| Compound | Space group | Case | Method | Remark | Result |
|---|---|---|---|---|---|
| monoclinic In₄Ga₆ScAlN₁₂ | Cm, No. 8 | - | LDA | doubtful | directionally averaged hole effective mass (harmonic mean) 0.332 mₑ |
| monoclinic InGaAl₂O₆ | Cm, No. 8 | - | PBE | - | directionally averaged hole effective mass (harmonic mean) 2.901 mₑ; GaAlO₃–InAlO₃ mixing energy (Cm endmembers as reference) -31.88 meV/atom |
| monoclinic ordered PbSe₀.₈Te₀.₂ | C2/m, No. 12 | - | PBEsol | doubtful: the gap is so narrow that the bands may be inverted | directionally averaged hole effective mass (harmonic mean) 0.089 mₑ |
| orthorhombic Ta₂VNbO₁₀ | Amm2, No. 38 | - | PBE | doubtful | directionally averaged hole effective mass (harmonic mean) 2.903 mₑ |
| monoclinic ordered Hf₀.₅Zr₀.₅Cl₄ | P2, No. 3 | - | revPBE | doubtful | directionally averaged hole effective mass (harmonic mean) 2.139 mₑ |
| Na2LiN3C3O3 | Cm | - | PBE | - | directionally averaged hole effective mass (harmonic mean) 2.560 mₑ; maximum phonon frequency at Γ (simulation cell) 2245 cm-1 |
| CsRbSnCl6 | F-43m | - | PBE | doubtful | directionally averaged hole effective mass (harmonic mean) 1.597 mₑ |
| monoclinic ordered Sb₂Se₀.₅Te₂.₅ | P2/m, No. 10 | 2D sheet, N = 3 layers | RPBE+D3 | doubtful | directionally averaged hole effective mass (harmonic mean) 2.370 mₑ |
| ordered Sn₀.₇₅Ge₀.₂₅O | - | 2D sheet | PBEsol | - | directionally averaged hole effective mass (harmonic mean) 1.080 mₑ |
| orthorhombic GeS | - | 2D sheet, N = 3 layers | r2SCAN | doubtful | directionally averaged hole effective mass (harmonic mean) 0.436 mₑ |
| orthorhombic SrMgHfTiO₆ | Pmm2, No. 25 | - | rVV10 | doubtful | directionally averaged hole effective mass (harmonic mean) 1.701 mₑ |
| monoclinic Mg₂Zn₄S₃Te₃ | Cm, No. 8 | - | PBEsol | - | directionally averaged hole effective mass (harmonic mean) 0.321 mₑ; VRH shear modulus G 20.95 GPa; VRH Young's modulus 55.59 GPa; maximum phonon frequency at Γ (simulation cell) 353.1 cm-1; Mg₂STe–Zn₂STe mixing energy (P3m1 endmembers as reference) 6.857 meV/atom; ν (Hill average) 0.327 |